First-principles data

## InGaZnO4 (amorphous, quench rate = 3 K/ps), Ga atom (bonded to 4 O; to 5 O without the defect; 2.70 Å from the defect) at an O vacancy (charge +2; the missing O was bonded to 1 In, 1 Ga and 2 Zn; nearest metals Zn at 1.8 Å, Zn at 1.8 Å, Ga at 2.7 Å, In at 3.0 Å and Zn at 3.0 Å)
r2SCAN results
remark: not checked against measurements; a learned potential made the glass; includes a lasting rearrangement of the glass; without the cell's charged background, about 0.2 eV higher per unit of positive charge; with the core hole its sign may differ
initial-state Ga 1s core-level binding energy shift relative to the Ga average in the defect-free film: 0.54 eV
initial-state Ga 1s core-level binding energy shift relative to the same atom in the defect-free structure: 0.32 eV